Computed values

triclinic AuPtNb10 (P-1, no. 2); SevenNet-0 (machine-learned potential); K_0: 182 GPa
tetragonal SnGa3Pd2Sc6 (I4mm, no. 107); PBEsol; K_0: 91 GPa
Fe3Co3Ni2 (Fmmm); PBEsol; K_0: 213 GPa
Pd6Pt2In (Immm); PBEsol; K_0: 208 GPa
monoclinic Pb2Li2S3 (C2/m, no. 12); HSE06; K_0: 28 GPa
monoclinic Mo2TaC2 (C2/m, no. 12); PBEsol; K_0: 305 GPa
rhombohedral ZrScPSe (R3m, no. 160); PBEsol; K_0: 109 GPa
orthorhombic Ti2Zr2Si3GeTe4 (Fmm2, no. 42); PBEsol; K_0: 80 GPa
cubic CuRhYLa (F-43m, no. 216); PBEsol; K_0: 87 GPa
rhombohedral ZnCu2RuY4 (R-3m, no. 166); MACE-MPA-0 (machine-learned potential); K_0: 73 GPa
tetragonal BiGaPt2Hf2 (I-42d, no. 122); PET-OMAD-S (machine-learned potential); K_0: 139 GPa
triclinic InSe3 (P1, no. 1); PET-OMat-S+D3(BJ) (machine-learned potential); K_0: 21 GPa